{"compound": "tellurium trioxide", "space_group": "R-3c", "system": "-1.5% biaxial strain in the (0001) plane", "method": "SevenNet-0 (machine-learned potential)", "energy relative to the unstrained cell [meV/atom]": 1.883, "mean in-plane stress, positive in tension [GPa]": -1.614}
{"compound": "CdZnSeTe", "space_group": "Pmm2", "system": "-2% biaxial strain in the (001) plane", "method": "rev-vdW-DF2", "energy relative to the unstrained cell [meV/atom]": 3.642, "mean in-plane stress, positive in tension [GPa]": -1.024}
{"compound": "Li2NbBiO6", "space_group": "R-3", "system": "-2% biaxial strain in the (11-20) plane", "method": "PET-MAD-S 1.6 (machine-learned potential)", "energy relative to the unstrained cell [meV/atom]": 8.224, "mean in-plane stress, positive in tension [GPa]": -6.037}
{"compound": "Si3C2Ge", "space_group": "Imm2", "system": "-4.5% biaxial strain in the (001) plane", "method": "PET-OMat-S (machine-learned potential)", "energy relative to the unstrained cell [meV/atom]": 46.08, "mean in-plane stress, positive in tension [GPa]": -12.81}
{"compound": "famatinite Cu3SbS4", "system": "+0.75% biaxial strain in the (001) plane", "method": "MACE-MPA-0 (machine-learned potential)", "energy relative to the unstrained cell [meV/atom]": 0.398, "mean in-plane stress, positive in tension [GPa]": 0.428}
{"compound": "InAlPAs", "space_group": "R3m", "system": "-1.5% biaxial strain in the (0001) plane, other dimensions held", "method": "SevenNet-l3i5 (machine-learned potential)", "energy relative to the unstrained cell [meV/atom]": 5.010, "mean in-plane stress, positive in tension [GPa]": -2.228}
{"compound": "Pt7Ni", "space_group": "P2/m", "system": "+2% biaxial strain in the (001) plane, other dimensions held", "method": "MEAM (force field)", "energy relative to the unstrained cell [meV/atom]": 20.31, "mean in-plane stress, positive in tension [GPa]": 10.46}
{"compound": "SiGe2N4", "space_group": "P2_1/m", "system": "+1% biaxial strain in the (010) plane", "method": "PBEsol", "energy relative to the unstrained cell [meV/atom]": 3.141, "mean in-plane stress, positive in tension [GPa]": 4.456}
{"compound": "ordered In0.5Al0.5N", "space_group": "P3m1", "system": "+1% uniaxial strain along [0001]", "method": "SevenNet-l3i5 (machine-learned potential)", "energy relative to the unstrained cell [meV/atom]": 1.019, "uniaxial stress, positive in tension [GPa]": 2.470}
{"compound": "Ge", "space_group": "P43212", "system": "+1.2% uniaxial strain along [110]", "method": "GFN1-xTB (tight binding)", "energy relative to the unstrained cell [meV/atom]": 0.911, "uniaxial stress, positive in tension [GPa]": 1.086}
{"compound": "silicon-III", "system": "+1.5% biaxial strain in the (001) plane", "method": "EDIP (force field)", "energy relative to the unstrained cell [meV/atom]": 1.400, "mean in-plane stress, positive in tension [GPa]": 0.812}
{"compound": "ordered Ga0.5Al0.5P", "space_group": "P-4m2", "system": "+2% biaxial strain in the (001) plane, other dimensions held", "method": "revPBE", "energy relative to the unstrained cell [meV/atom]": 8.919, "mean in-plane stress, positive in tension [GPa]": 3.257}